First-principles data

Within DFT (PBEsol), Hf0.5Zr0.5O2:Ba (Pca2₁, 3.12% cation-site substitution, 1.56% of O sites vacant for charge balance) ((001) film, εxx = εyy = 0%, single SQS cell (Zr16Hf15BaO63)) (remark: not checked against measurements) is found to have a ⟨ε^S⟩, static relative permittivity of 24.6, a κ along the surface normal of the film (static, fixed strain) of 25.8, a one third of the trace of the optical dielectric tensor of 5.31, a static relative permittivity εr along the long axis a at constant strain of 21.8, a low-frequency dielectric constant along [010], clamped cell of 26.3 and a static dielectric constant along the polar c axis at fixed strain of 25.8.

Within PBE0-D3(BJ)//ωB97X-D3(BJ), the electron-impact fragmentation of MgFCl gas into the cation MgF⁺ and the atomic anion Cl⁻ (remark: not checked against measurements) is found to have a thermodynamic threshold energy at 0 K of 9.05 eV.

Within rev-vdW-DF2, the sublimation of 2 mol of solid CdI2 to 1 mol of gaseous Cd2I4 (layered structure, space group P-3m1, 1 formula unit per primitive cell) (remark: this method missed its lab check on differences between like compounds; this functional's sublimation energies depend on the pseudopotentials) is found to have an energy of sublimation in the static-lattice approximation of 201.3 kJ/mol and a Δ_subH at 298 K of 196.5 kJ/mol.

An O atom (bonded to 2 In and 2 Ga; 3.73 Å from the defect) at an O vacancy (charge +2; the missing O was bonded to 1 In and 2 Ga; nearest metals Ga at 2.1 Å, In at 2.3 Å, Ga at 2.8 Å, In at 3.4 Å and Ga at 3.4 Å) in a-InGaO (In:Ga = 3:1) was studied in DFT (r2SCAN) (remark: such values missed their lab check; a learned potential made the glass; includes a lasting rearrangement of the glass; the sign means little, as η is near 1), where its nuclear quadrupole coupling constant C_Q of ¹⁷O equals 2.13 MHz and its ηQ equals 0.95.